With HSE06 hybrid DFT, we obtain for germanous oxide (GeO) in Pbcm a theoretical E_g of 3.09 eV.